Calculated properties

[r²SCAN+rVV10] La4 Na1 Se5 (I4/m): abs(CQ) for La = 1.59 MHz, highest nuclear quadrupole resonance frequency of lanthanum = 0.313 MHz
[r²SCAN+U] Na2Mn(SO4)2 (C2/c): number of electrons in occupied 3d states per Mn atom = 5.1, Mn 3d-band center vs. VBM (occupied states) = -1.91 eV, number of electrons in occupied 3p states per S atom = 1.2, S 3p-band center vs. VBM (occupied states) = -6.99 eV, number of electrons in occupied 2p states per O atom = 5.0, O 2p-band center vs. VBM (occupied states) = -3.71 eV